First-principles data

With hybrid DFT (HSE06), we obtain for the Be_Ga–Mg_Ga pair in β-gallia (charge -1, spin 1/2, on the Ga site with 4 O at a mean 1.84 Å and the Ga site with 6 O at a mean 2.00 Å, about C1 symmetry, nucleus: Be with 4 O at 1.63 to 1.73 Å, part of the defect, 1.73 Å from the atom with the most spin) a net p spin on the atom (in its PAW sphere) of -0.007 electrons.